First-principles data

When Fr₃LaF₆ [C2/m] is calculated with r2SCAN, the hole eff. mass (4° from bc-plane normal) is 2.5 m0, the hole effective mass along b is 3.0 m0 and the hole effective mass at 4 degrees from the crystallographic c direction is 3.3 m0. We ran r²SCAN+rVV10 on CaAs2S4 [P1] and found that its effective mass of holes in a direction inclined at 5° to [101] is 0.77 m0, its hole effective mass at 16° from the normal to the ac plane is 2.3 m0 and its effective mass of holes in a direction inclined at 16° to [10−1] is 4.0 m0. We ran r2SCAN on KBr₂F₁₁ [I4/mcm] and found that its hole effective mass mh* in the (001) plane is 41 m0 and its hole mass parallel to the c-axis is 38 m0. We ran r²SCAN+rVV10 on Rb2CuAs [Cmcm] and found that its hole effective mass along b is 2.7 m0, its a-axis hole effective mass is 3.5 m0 and its hole mass parallel to the c-axis is 3.7 m0.